With r2SCAN+rVV10, we obtain for monoclinic BaHSBr (No. 8) a density ρ of 3.54 g cm⁻³ and an atomization energy per atom of 3.88 eV atom⁻¹.
With r2SCAN, of the electrons alone, at long wavelengths, we obtain for VO2(ClO2) (P21) a Δn of 0.736 and an index of refraction of 2.113.